IrSSb (space group Pca2<sub>1</sub>, orthorhombic) / HSE06 + spin-orbit coupling / undoped thermopower S at 900 K with relaxation time inversely proportional to the DOS: -879 μV/K
Th<sub>3</sub>P<sub>4</sub> (thorium phosphide) (space group I-43d, cubic) / r²SCAN + spin-orbit coupling (remark: The undoped crystal's own electrons and holes change the coefficient by 10 μV/K or more up to 10¹⁹ per cm³ at 600 K and up to 10²⁰ at 900 K, and the second set's often at heavier doping and lower temperature too. Those values, of which some even have their sign reversed, hang on the gap, and on giving electrons and holes the same relaxation time. r2SCAN usually makes a gap too narrow. HSE06 gives these bands a gap of 0.55 eV) / undoped thermopower S at 300 K with relaxation time inversely proportional to the DOS: -672 μV/K / undoped thermopower S at 600 K with relaxation time inversely proportional to the DOS: -363 μV/K / undoped thermopower S at 900 K with relaxation time inversely proportional to the DOS: -246 μV/K
La<sub>2</sub>BiO<sub>5</sub> (lanthanum bismuth oxide) (space group P2<sub>1</sub>/c, monoclinic) / r²SCAN + spin-orbit coupling (remark: The undoped crystal's own electrons and holes change the coefficient by 10 μV/K or more up to 10²⁰ per cm³ at 300 K, up to 10²⁰ at 600 K and up to 10²¹ at 900 K, and the second set's often at heavier doping and lower temperature too. Those values, of which some even have their sign reversed, hang on the gap, and on giving electrons and holes the same relaxation time. r2SCAN usually makes a gap too narrow. HSE06 gives these bands a gap of 0.11 eV) / undoped thermopower S at 300 K with relaxation time inversely proportional to the DOS: 14 μV/K / undoped thermopower S at 600 K with relaxation time inversely proportional to the DOS: 14 μV/K / undoped thermopower S at 900 K with relaxation time inversely proportional to the DOS: 12 μV/K
ordered In<sub>0.125</sub>Ga<sub>0.875</sub>As (space group F-43m, cubic) / HSE06 + spin-orbit coupling / undoped thermopower S at 600 K with relaxation time inversely proportional to the DOS: -818 μV/K / undoped thermopower S at 900 K with relaxation time inversely proportional to the DOS: -536 μV/K
HgIn4P4S (space group R3m) / HSE06 + spin-orbit coupling / undoped thermopower S at 600 K with relaxation time inversely proportional to the DOS: -966 μV/K / undoped thermopower S at 900 K with relaxation time inversely proportional to the DOS: -639 μV/K
ordered Hg<sub>0.5</sub>Zn<sub>0.5</sub>Se (space group Pna2<sub>1</sub>, orthorhombic) / r²SCAN + spin-orbit coupling (remark: The undoped crystal's own electrons and holes change the coefficient by 10 μV/K or more up to 10¹⁸ per cm³ at 600 K and up to 10¹⁹ at 900 K, and the second set's often at heavier doping and lower temperature too. Those values, of which some even have their sign reversed, hang on the gap, and on giving electrons and holes the same relaxation time. r2SCAN usually makes a gap too narrow. HSE06 gives these bands a gap of 0.96 eV) / undoped thermopower S at 300 K with relaxation time inversely proportional to the DOS: -743 μV/K / undoped thermopower S at 600 K with relaxation time inversely proportional to the DOS: -353 μV/K / undoped thermopower S at 900 K with relaxation time inversely proportional to the DOS: -226 μV/K
zinc-blende AsGa (space group F-43m, cubic) / HSE06 + spin-orbit coupling / undoped thermopower S at 900 K with relaxation time inversely proportional to the DOS: -690 μV/K
ZnIr<sub>2</sub>Se<sub>4</sub> (zinc iridium selenide) (space group Fd-3m, cubic) / HSE06 + spin-orbit coupling / undoped thermopower S at 900 K with relaxation time inversely proportional to the DOS: -863 μV/K
Cu2ZrTeSeS (space group C2/m) / r²SCAN + spin-orbit coupling (remark: The undoped crystal's own electrons and holes change the coefficient by 10 μV/K or more up to 10¹⁹ per cm³ at 600 K and up to 10¹⁹ at 900 K, and the second set's often at heavier doping and lower temperature too. Those values hang on the gap, and on giving electrons and holes the same relaxation time. r2SCAN usually makes a gap too narrow. HSE06 gives these bands a gap of 0.70 eV) / undoped thermopower S at 300 K with relaxation time inversely proportional to the DOS: 432 μV/K / undoped thermopower S at 600 K with relaxation time inversely proportional to the DOS: 266 μV/K / undoped thermopower S at 900 K with relaxation time inversely proportional to the DOS: 203 μV/K
chalcopyrite As<sub>2</sub>BeSi (space group I-42d, tetragonal) / HSE06 + spin-orbit coupling / undoped thermopower S at 900 K with relaxation time inversely proportional to the DOS: 122 μV/K
ZnO (zinc oxide) (space group P3m1, trigonal) / r²SCAN + spin-orbit coupling (remark: The undoped crystal's own electrons and holes change the coefficient by 10 μV/K or more up to 10¹⁸ per cm³ at 900 K, and the second set's often at heavier doping and lower temperature too. Those values hang on the gap, and on giving electrons and holes the same relaxation time. r2SCAN usually makes a gap too narrow. HSE06 gives these bands a gap of 2.44 eV) / undoped thermopower S at 900 K with relaxation time inversely proportional to the DOS: -610 μV/K
Cd2TeS (space group R3m) / r²SCAN + spin-orbit coupling (remark: The undoped crystal's own electrons and holes change the coefficient by 10 μV/K or more up to 10¹⁹ per cm³ at 600 K and up to 10¹⁹ at 900 K, and the second set's often at heavier doping and lower temperature too. Those values, of which some even have their sign reversed, hang on the gap, and on giving electrons and holes the same relaxation time. r2SCAN usually makes a gap too narrow. HSE06 gives these bands a gap of 0.59 eV) / undoped thermopower S at 300 K with relaxation time inversely proportional to the DOS: -368 μV/K / undoped thermopower S at 600 K with relaxation time inversely proportional to the DOS: -208 μV/K / undoped thermopower S at 900 K with relaxation time inversely proportional to the DOS: -156 μV/K